{"compound": "trigonal CrTiNbN3", "space_group": "No. 164", "system": "under uniaxial strain of +1.2% in the [0001] direction", "method": "rSCAN", "net spin moment [μB per atom]": 0.4}
{"compound": "VOCl", "system": "isolated sheet, +2.4% in-plane biaxial strain", "method": "DFT-PBEsol", "net spin moment [μB per atom]": 0.7}